Task: estimate the rVV10 result for monoclinic C4H16Cl4FeN2 (P21/c) (at 1.5 GPa) (remark: without LO-TO splitting).
Answer: ω_max(Γ) 3226 cm-1

Task: estimate the MACE-MPA-0 (machine-learned potential) result for monoclinic CrFe3N4 (Pc) (remark: without LO-TO splitting).
Answer: ω_max(Γ) 429 cm-1

Q: What does DFT (PBEsol) give for tetragonal YPt2Ge2 (P4/nmm) (at 6 GPa) (remark: without LO-TO splitting)?
A: The ω_max(Γ) is 291 cm-1.

Task: estimate the SevenNet-0 (machine-learned potential) result for InBi2 (P6/mmm) (remark: without LO-TO splitting).
Answer: ω_max(Γ) 57 cm-1

Task: estimate the rVV10 result for monoclinic Si2HCl5 (P21/c) (at 1.5 GPa) (remark: without LO-TO splitting).
Answer: ω_max(Γ) 2234 cm-1

Q: What does SevenNet-0 (machine-learned potential) give for VSn3S5Se3 (Cm) (remark: without LO-TO splitting)?
A: The ω_max(Γ) is 266 cm-1.

Q: What does SevenNet-l3i5 (machine-learned potential) give for Rh3Ni2 (R-3m) (remark: without LO-TO splitting)?
A: The ω_max(Γ) is 309 cm-1.

Task: estimate the DFT (r2SCAN) result for Au2CdSiS4 (I-42m) (remark: without LO-TO splitting).
Answer: ω_max(Γ) 480 cm-1